Simulation summary

[PBEsol on HSE06 geometries] 4H-silicon carbide (space group P6_3mc), Cd_Si, 4H polytype, charge +1, spin 3/2, on the hexagonal site of Si, about C3v symmetry, nucleus: Si with 4 C at 1.86 to 1.89 Å, 1.86 Å from the atom with the most spin, mean of 6 alike: spin-up minus spin-down electron count in the atom's Voronoi cell = 0.014 electrons
[r2SCAN on HSE06 geometries] monoclinic hafnium oxide, Al_Hf-Nb_Hf pair, charge +1, spin 1/2, about C1 symmetry, nucleus: Al with 6 O at 1.84 to 2.09 Å, part of the defect, 2.07 Å from the atom with the most spin (remark: a lower, rearranged state exists): spin-up minus spin-down electron count in the atom's Voronoi cell = -0.009 electrons
[PBEsol on HSE06 geometries] HZO (HfZrO4) (space group Pc), La_Hf-Ti_Hf pair, polar orthorhombic phase, Hf and Zr in alternate (001) planes, charge 0, spin 1/2, about C1 symmetry, nucleus: Ti with 7 O at 1.86 to 2.40 Å, part of the defect, 2.16 Å from the atom with the most spin (remark: a lower, rearranged state exists): spin-up minus spin-down electron count in the atom's Voronoi cell = -0.020 electrons
[HSE06] zincblende gallium phosphide, Nb_Ga, charge +1, spin 1/2, about D2d symmetry, nucleus: P with 4 Ga at 2.35 to 2.37 Å, 5.94 Å from the atom with the most spin, mean of 4 alike: spin-up minus spin-down electron count in the atom's Voronoi cell = -0.002 electrons, Np↑ − Np↓ in the atom's PAW sphere = -0.001 electrons
[DD-PBE0 on HSE06 geometries] silicon-I, Pt_Si-Sb_Si pair, charge 0, spin 1/2, about Cs symmetry, nucleus: Si with 4 Si at 2.35 to 2.37 Å, 3.85 Å from the atom with the most spin, mean of 2 alike: spin-up minus spin-down electron count in the atom's Voronoi cell = 0.043 electrons
[DD-PBE0 on HSE06 geometries] corundum (alumina), Ga_Al-La_Al pair, charge +2, spin 1, about C1 symmetry, nucleus: La with 10 O at 2.14 to 3.01 Å, part of the defect, 4.19 Å from the atom with the most spin: spin-up minus spin-down electron count in the atom's Voronoi cell = 0.037 electrons
[DD-PBE0 on HSE06 geometries] hexagonal La2O3 (space group P-3m1), Mn on La's site, charge -1, spin 5/2, about C3v symmetry, nucleus: La with 7 O at 2.35 to 2.81 Å, 5.52 Å from the atom with the most spin: spin-up minus spin-down electron count in the atom's Voronoi cell = 0.002 electrons